Computed values

formula, symmetry, system, method, result
MoPI, P-6m2, at 6 GPa, PBE+D3(BJ), lattice parameter along the a axis 3.272 Å; lattice constant c 11.97 Å; ρ_calc 7.594 g/cm^3; mean nearest-neighbour distance 2.586 Å; shortest Mo–neighbor distance in the first coordination shell 2.415 Å; maximum distance from Mo to its first-shell neighbors 2.758 Å
Sr2OF2, No. 65, -, r2SCAN, lattice parameter along the a axis 3.909 Å; lattice parameter b 13.48 Å; lattice constant c 3.217 Å; ρ_calc 4.490 g/cm^3; mean nearest-neighbour distance 2.470 Å